Computed values

OFR2 run on Sc₄GeAsTe₂ in P2/m finished: formation energy from the elements = -1.30 eV per atom
PET-OMat-S (machine-learned potential) run on ZrAgGe in I4/mmm finished: formation energy from the elements = -0.47 eV per atom
HSE06 run on Co₄Ge in C2/c, spins ferromagnetic (remark: doubtful: it includes the strain energy of another functional's geometry) finished: formation energy from the elements = -0.03 eV per atom
MS1 run on MgYPd in P63/mmc finished: formation energy from the elements = -0.64 eV per atom
r²SCAN run on Ru5Al3 in Cmmm (remark: not the ground state) finished: formation energy from the elements = -0.47 eV per atom
SevenNet-0 (machine-learned potential) run on MgGa2O4 in Pnma finished: formation energy from the elements = -2.06 eV per atom
AM05 run on Lu₂C₃N₆ in C2/m (remark: doubtful: it includes the strain energy of another functional's geometry) finished: formation energy from the elements = -0.84 eV per atom
HSE06+D3(BJ) run on MoNbS₄ in Pmmn finished: formation energy from the elements = -1.16 eV per atom
SevenNet-l3i5 (machine-learned potential) run on LiLaTi₂O₆ in R3 finished: formation energy from the elements = -3.04 eV per atom
HSE06 run on Sn₄N₅ in C2/m finished: formation energy from the elements = 0.55 eV per atom
TPSS run on GeSi₅ in P2/c (remark: doubtful: it includes the strain energy of another functional's geometry) finished: formation energy from the elements = 0.01 eV per atom
r²SCAN run on RbCrS₂O₈ in P3̄ finished: formation energy from the elements = -1.90 eV per atom
PBEsol+D3 run on MgZn₅S₆ in C222 (remark: doubtful: it includes the strain energy of another functional's geometry) finished: formation energy from the elements = -0.98 eV per atom
HSE06 run on Na₃Ag₃Bi₂ in R3̄m finished: formation energy from the elements = -0.25 eV per atom
HSE06 run on RbAuTeSe₂ in C2/c (remark: doubtful: it includes the strain energy of another functional's geometry) finished: formation energy from the elements = -0.50 eV per atom
PET-MAD-S 1.6 (machine-learned potential) run on chalcopyrite CdGeP₂ in I4̄2d finished: formation energy from the elements = -0.17 eV per atom; vs experimental value: formation enthalpy -97.2 kJ/mol
PBEsol run on HfCuCd in P6̄2m finished: formation energy from the elements = -0.08 eV per atom
PBEsol run on AgAlGeS₄ in I4̄ finished: formation energy from the elements = -0.58 eV per atom
PBEsol run on TaP₂ in P6/mmm finished: formation energy from the elements = 0.14 eV per atom
MS2 run on ordered Ga₀.₅Al₀.₅As₀.₇₅Sb₀.₂₅ in R3m finished: formation energy from the elements = -0.35 eV per atom
HSE06 run on ordered Cd₀.₂Hg₀.₄Zn₀.₄S in R3m finished: formation energy from the elements = -0.61 eV per atom
PET-OMat-S (machine-learned potential) run on Co₂NiGa in P4/mmm finished: formation energy from the elements = -0.12 eV per atom
PBEsol run on PtSn₄ in P3₁21 finished: formation energy from the elements = -0.30 eV per atom
MACE-MPA-0 (machine-learned potential) run on Mg₃Gd₂Co₂ in C2/m finished: formation energy from the elements = -0.12 eV per atom